Calculated properties

Ba2Mg2AlGa5 [C222] was studied in MACE-MPA-0 (machine-learned potential), where its vt (polycrystal) equals 2.399 km s⁻¹ and its θD from the mean sound velocity equals 273.0 K.
orthorhombic intermetallic HfRhPdCu [Pmmm] was studied in PBEsol, where its vt (polycrystal) equals 2.698 km s⁻¹ and its θD from the mean sound velocity equals 367.5 K.
MgZnHg4Se4Te2 [Cm] was studied in SevenNet-l3i5 (machine-learned potential), where its vt (polycrystal) equals 1.374 km s⁻¹ and its θD from the mean sound velocity equals 146.6 K.
Within SevenNet-0 (machine-learned potential), tetragonal intermetallic Mn3WV8 [P-4m2] is found to have a vt (polycrystal) of 2.482 km s⁻¹ and a θD from the mean sound velocity of 351.1 K.
BaSr3Ca4Sn4 [Pm] was studied in PET-MAD-S 1.6 (machine-learned potential), where its vt (polycrystal) equals 2.151 km s⁻¹ and its θD from the mean sound velocity equals 215.6 K.
Within PET-MAD-S 1.6+D3(BJ) (machine-learned potential), tetragonal lanthanum lutetium vanadium oxide LaLuV2O8 [I-4m2] is found to have a vt (polycrystal) of 2.680 km s⁻¹ and a θD from the mean sound velocity of 374.0 K.
Within r2SCAN, tetragonal intermetallic MnNi4 [I4/m] is found to have a vt (polycrystal) of 3.231 km s⁻¹ and a θD from the mean sound velocity of 481.0 K.
cubic intermetallic VMo3 [Fm-3m] was studied in PET-OMAD-S (machine-learned potential), where its vt (polycrystal) equals 2.938 km s⁻¹ and its θD from the mean sound velocity equals 401.2 K.
Within PBEsol, monoclinic AlGaS2Te [Cc] is found to have a vt (polycrystal) of 2.277 km s⁻¹ and a θD from the mean sound velocity of 256.1 K.
tetragonal K4Li4SSe3 [I4mm] was studied in PBEsol, where its vt (polycrystal) equals 2.494 km s⁻¹ and its θD from the mean sound velocity equals 289.0 K.
monoclinic Br3Cl3Cs2Te [Cm] was studied in HSE06, where its vt (polycrystal) equals 1.119 km s⁻¹ and its θD from the mean sound velocity equals 111.1 K.
Within PBEsol, tetragonal intermetallic Mn4Pd3Fe [P4/mmm] is found to have a vt (polycrystal) of 2.814 km s⁻¹ and a θD from the mean sound velocity of 394.5 K.
FrAgCu2TeSe [Cm] (1 + 1 superlattice) was studied in PBEsol, where its vt (polycrystal) equals 1.185 km s⁻¹ and its θD from the mean sound velocity equals 122.8 K.
Within HSE06, monoclinic gadolinium potassium sodium sulfide Gd3KNa2S6 [C2/m] is found to have a vt (polycrystal) of 2.598 km s⁻¹ and a θD from the mean sound velocity of 294.8 K.
orthorhombic aluminum vanadate (AlVO4) [Cmcm] was studied in PBEsol, where its vt (polycrystal) equals 4.390 km s⁻¹ and its θD from the mean sound velocity equals 656.2 K.
Within PET-MAD-S 1.6 (machine-learned potential), monoclinic BaPb3S5SeSr2 [Cm] is found to have a vt (polycrystal) of 2.261 km s⁻¹ and a θD from the mean sound velocity of 244.2 K.